Computed values

crystal; space group; system; functional; remark; result
monoclinic HfO2; P21/c; C on O's site, charge +4, on the O site with 3 Hf at 2.04 to 2.14 Å, atom: Hf with 6 O at 2.07 to 2.22 Å and 1 C at 2.38 Å, 2.2 Å from the defect; HSE06 ΔSCF on r²SCAN geometries; "such values missed their lab check, which had only other elements; the frozen core may make Hf's shifts 10 to 20% too large"; Hf 4f core-electron binding energy shift (ΔCEBE) relative to the pristine lattice 0.69 eV
perovskite CaTiO3:Hf (4 Hf_Ti per 8 f.u.); -; one SQS supercell relaxed to zero stress, P1 symmetry, pseudocubic a ≤ b ≤ c; DFT-LDA; "not checked against measurements; includes local shifts around the defects"; "average polar displacement of Ti along a 0.051 Å; mean Ti polar displacement ⟨ub⟩ 0.035 Å; average Ti polar off-centering along c 0.053 Å"
P42/nmc-phase ZrO2 with 12.5% V cation substitution compensated by vacancies on 3.12% of the cation sites; -; σ = 0, single SQS configuration, Zr27V4O64; r²SCAN+rVV10; "this method missed its lab check; the tetragonal cell is distorted, and is tetragonal only on average"; "εr^S (static, mean) 30.3; minimum principal value of the static relative permittivity tensor at fixed strain 21.0; intermediate principal value of the clamped static dielectric tensor 32.7; highest principal static relative permittivity at constant strain 37.3"
gas-phase reaction Ru(iPr-fmd)3 → Ru(iPr-fmd)2 + iPr-fmd; -; iPr-fmd: N,N'-diisopropylformamidinato; a collision-limit estimate on r²SCAN-D4//PBE0-D3(BJ); not checked against measurements; "log10 of an upper bound on the high-pressure rate constant in s⁻¹ at 200 °C -8.4; log10 of an upper bound on the high-pressure rate constant in s⁻¹ at 300 °C -3.1; log10 of an upper bound on the high-pressure rate constant in s⁻¹ at 400 °C 0.7"
7 at.% F-doped silica glass (SiOF) modeled as Si36F8O68; -; one NO molecule, one cell, at the bottleneck, ring composition Si11O11, d(center–nearest atom, pristine glass) = 2.02 Å, contact d_min = 2.61 Å (O···F); rev-vdW-DF2 on r²SCAN+rVV10 geometries; "not checked against measurements; the glass is a bond-switching model; the search can miss sites where the gas takes an electron or reacts"; "overall permeation barrier along the optimal minimum-energy path (MEP) through the glass, referenced to the isolated gas species 0.42 eV; Ea for diffusion (highest transition state on the easiest route through the glass vs. the most stable site) 0.69 eV"
amorphous SiO2 surface bearing 4.1 OH groups per nm²; -; "reaction O-[C3H9Si]* + HfCp(NMe2)3 → O-Hf(C5H5)(NMe2)2* + [C3H9Si]NMe2 (HfCp(NMe2)3 = (cyclopentadienyl)tris(dimethylamido)hafnium) at a full inhibitor layer of (dimethylamino)trimethylsilane (bound by SiMe3(NMe2) + H* → SiC3H9* + C2H7N; 2.8 per nm²), less one molecule per cell,, at a gas pressure of 10 Pa, in a 1.45 nm² simulation cell"; transition-state theory on optB88-vdW//r²SCAN+rVV10; "not checked against measurements; one patch of a glass that a learned potential made; the slab has a lower form; with estimated vibrations"; base-10 logarithm of the unimolecular rate constant from the adsorbed state in s⁻¹ at 250 °C -14.4
amorphous TiO2 surface bearing 4.1 OH groups per nm²; -; reaction O-H* + TiCl4 → O-TiCl3* + HCl, at a gas pressure of 10 Pa, in a 1.46 nm² simulation cell; transition-state theory on optB88-vdW//r²SCAN+rVV10; "r2SCAN+rVV10 missed its lab check on sticking probabilities; a higher saddle may lie on the way; one patch of a glass that a learned potential made; the adsorbed molecule has a nearly broken bond"; "Arrhenius activation energy at 250 °C, relative to the adsorbed state 0.30 eV; base-10 logarithm of the unimolecular rate constant from the adsorbed state in s⁻¹ at 250 °C 10.2"
gas-phase reaction InH2(NH2) → InH + NH3; -; -; CCSD(T)//PBE0-D3(BJ); not checked against measurements; ΔH^‡(298 K), single step 204.3 kJ/mol
Ga2O3 in the amorphous phase; -; "H atom (neighbours Ga at 1.65 Å (which has 4 O), Ga at 1.70 Å (4 O); nearest O at 2.35 and 2.46 Å) at an O vacancy holding one H (charge 0; as H on metal; the missing O was bonded to 3 Ga; nearest metals Ga at 1.7 Å, Ga at 1.8 Å, Ga at 2.4 Å, Ga at 3.0 Å and Ga at 3.2 Å)"; LAK on r²SCAN geometries; "a learned potential made the glass; this form is never the stable one in HSE06"; local s spin magnetization inside the PAW sphere 0.000 electrons
adsorbed RuO3 on Al-terminated RuAl(100); -; -; detailed balance with unit sticking on rev-vdW-DF2; this method missed its lab check on binding energies; "log₁₀ of the desorption rate coefficient in s⁻¹ at 200 °C -50.6; log₁₀ of the desorption rate coefficient in s⁻¹ at 300 °C -38.6; log₁₀ of the desorption rate coefficient in s⁻¹ at 400 °C -30.1"
(100) HfF4 with one additional HfF4 unit; -; ligand transfer F* + SiCl4 → Cl* + SiFCl3, which hands Cl to the added Hf atom (originally bonded to 6 F), 1.52 nm^2 surface supercell; r²SCAN+rVV10; -; "Cl-Hf separation at the saddle point (bond formed in the reaction) 2.53 Å; Si-F separation at the saddle point (bond formed in the reaction) 1.84 Å; silicon-chlorine distance in the transition-state geometry, for the bond that breaks 2.32 Å; fluorine-hafnium distance in the transition-state geometry, for the bond that breaks 2.09 Å; lower bound on the imaginary-mode wavenumber of the transition state 51 cm^-1"
Nb; Im-3m; free-standing 1.97 nm diameter [111] nanowire, 48 atoms per repeat; RPBE on rescaled r²SCAN geometries; -; density of states at the Fermi level 1.31 states/(eV atom)
TiSi2; Fddd; B trapped at a vacancy of Si, B next to 3 Si and 3 Ti; r²SCAN; -; "shortest boron-silicon distance 2.00 Å; shortest boron-titanium distance 2.42 Å; off-centre distance of boron from the closest ideal silicon site (vacated) 1.36 Å"
the reaction cyclo[C(C(CH)(CH3))CHCHC(CH2)CHCH]* + O* → cyclo[C(C(C)(CH3))CHCHC(CH2)CHCH]* + OH* on Ru(0001); -; -; rev-vdW-DF2; this method missed its lab check; activation energy relative to the separately adsorbed reactants 1.41 eV
aqueous cleavage of the Si-C bond of Si(OH)3-C≡CH (a cluster model of a low-k film, as made or after a plasma) by OH⁻; -; microsolvated by 3 extra waters, 1 mol/L etchant, associative route; r²SCAN-D4/SMD//B3LYP-D4; "this method missed its lab check; the change with temperature is unreliable"; log10 k (Eyring, per bond, k in s⁻¹, 80 °C, 1 M etchant) 3.6
clean Mo(110); -; "reaction Mo(C6H6)2 → C12H11Mo* + H* (by C-H scission) at a full inhibitor layer of butanethiol (bound by BuSH → C4H9S* + ½ H2; 5.9 per nm²), less one molecule per cell,, at a gas pressure of 10 Pa, in a 1.54 nm² simulation cell"; transition-state theory on optB88-vdW//r²SCAN+rVV10; "not checked against measurements; a spectator ligand has slipped on or left its metal; a structure isn't fully relaxed; assumes that the H is carried off; with estimated vibrations"; "log10 of the site-normalized net reaction rate in s⁻¹ at 150 °C, with competing channels neglected -29.2; log10 of the site-normalized net reaction rate in s⁻¹ at 250 °C, with competing channels neglected -23.8; log10 of the site-normalized net reaction rate in s⁻¹ at 350 °C, with competing channels neglected -20.1"
the reactant complex of the gas-phase ligand exchange MoO2Br2 + Al(N(CH3)2)3 → MoO2(N(CH3)2)Br + Al(N(CH3)2)2Br; -; singlet; PW6B95-D3(BJ)//ωB97X-D3(BJ); not checked against measurements; enthalpy at 298 K with respect to the infinitely separated reactants -130.7 kJ/mol
clean Cu(111); -; "reaction RuO4 → RuO3* + O* at a full inhibitor layer of trichloro(propyl)silane (bound by Si(nPr)Cl3 → SiC3H7Cl2* + Cl*; 2.0 per nm²), simulation cell cross-section 1.48 nm²"; optB88-vdW//r²SCAN+rVV10; "not checked against measurements; from a constrained structure, not a true saddle; the inhibitors move aside, over an unknown barrier; the top may be a constrained point on the way into the layer"; "apparent barrier (transition state vs. separated reactants) -0.41 eV; ΔETS, inhibited minus uninhibited surface, each at its best site 1.48 eV"
amorphous In-Zn-O with In:Zn = 1:3; -; "O atom (bonded to 3 In and 1 Zn; 3.79 Å from the defect) at interstitial H (charge +1; as a hydroxyl; nearest metals Zn at 2.3 Å, In at 2.7 Å, Zn at 2.7 Å, Zn at 2.8 Å and In at 2.8 Å)"; r²SCAN; "not checked against measurements; a learned potential made the glass; without the cell's charged background, about 0.2 eV higher per unit of positive charge; with the core hole its sign may differ"; "initial-state ΔBE(O 1s) vs. the O mean in the defect-free film 0.10 eV; change in the atom's initial-state O 1s binding energy on introducing the defect 0.02 eV"
a shorted capacitor of wurtzite AlN (0001) between Ti-ended TiC(111) electrodes; -; 8 cation planes thick, rock-salt TiC strained to fit the film, abrupt single-domain model; HSE06 band edges on the r²SCAN+rVV10 line-up; this method missed its lab check; "Φn (P pointing away from the interface) 2.14 eV; φBn at the interface where P points from the film into the electrode 2.96 eV; depth of the valence-band maximum below the electrode Fermi level (P away from the interface) 3.55 eV; hole barrier Φh at the interface with positive bound polarization charge 2.73 eV"
a-InGaZnO4 obtained at a quenching rate of 3 K ps⁻¹; -; "O atom (bonded to 1 In and 2 Ga; 2.55 Å from the defect) at an O vacancy holding two H (charge 0; as two H on metals; the missing O was bonded to 3 In and 1 Zn; nearest metals Zn at 1.9 Å, In at 2.2 Å, In at 2.2 Å, In at 2.3 Å and Ga at 3.1 Å)"; HSE06 on r²SCAN geometries; "such values missed their lab check; a learned potential made the glass"; C_Q(¹⁷O) 5.74 MHz
HfZrO4; P-1; interstitial Fe, an ordered alloy; DD-RSH-CAM; "a lower state may be missing; less sure for a partly filled d or f shell; this method missed its lab check"; "charge-state transition level (4+/3+) referenced to the VBM 0.96 eV; charge-state transition level (4+/3+) under the CBM 5.56 eV; charge-state transition level (3+/2+) referenced to the VBM 1.91 eV; charge-state transition level (3+/2+) under the CBM 4.61 eV; charge-state transition level (2+/+) referenced to the VBM 4.83 eV; charge-state transition level (2+/+) under the CBM 1.68 eV"
phosphosilicate glass (P/Si molar ratio 0.125, simulated as Si32P4O74); -; one CH4 molecule; transition-state theory on r²SCAN+rVV10; "not checked against measurements; the glass is a bond-switching model; uncertain by an order of magnitude or more; a real film may be far more permeable; in some cells the gas only turns or shifts at the saddle, or counted from a lower form of the glass, or one of the path's saddles is unconfirmed, so the barrier may be too low"; "log10 permeability in mol/(m s Pa) at 25 °C (dilute-gas limit, median of 5 cells) -37.8; log10 permeability in mol/(m s Pa) at 200 °C (dilute-gas limit, median of 5 cells) -29.6; log10 permeability in mol/(m s Pa) at 400 °C (dilute-gas limit, median of 5 cells) -25.3; log10 permeability in mol/(m s Pa) at 900 °C (dilute-gas limit, median of 5 cells) -20.9"
C_Si defect in the topmost plane of the Si-terminated (111) surface of NiSi2; -; structural relaxation displaces carbon from the site; rev-vdW-DF2; this method missed its lab check on pure metals; substitutional incorporation energy (C supplied by gaseous CH4 minus 2 H2, displaced Si going to crystalline Si) 4.30 eV